DFT results

[TASK] interstitial O atom in the vicinity of the SiO2/Si3N4 interface, z = 1.9 Å into a-SiO2 (z = 0 at interface 1), nearest bonded atoms 2 Si at q = +2 and 2 Si at q = -2 (remark: one site in one model; a metastable level in HSE06; includes a wider rearrangement of the stack; the defect moves or rebonds away from this site; the same calculation in HSE06 missed its lab check): transition level above valence band of amorphous Si3N4 (0/-1) = 2.71 eV